Computed values

Within r2SCAN, Al3GaSe4TeS [Pm, monoclinic] is found to have a mean electron mass of 0.42 m_e. CaBi2S4 [R-3m, rhombohedral] was studied in PBEsol+D3(BJ), where its mean electron mass equals 0.27 m_e.